{"formula": "amorphous In₂O₃", "case": "In atom (neighbours O at 2.07, 2.07, 2.07, 2.16 and 2.19 Å; nearest metal In at 3.15 Å), defect-free, quenched sample 2", "xc": "DFT (r2SCAN)", "remark": "not checked against measurements; a learned potential made the glass", "In 1s BE shift (initial state only) vs. mean In BE of the defect-free film [eV]": -0.34}